Simulation summary

NiSi [P6$_{3}$/mmc] | LAK (remark: doubtful: it includes the strain energy of another functional's geometry) | energy per atom referenced to the Pnma structure: 480.9 meV/atom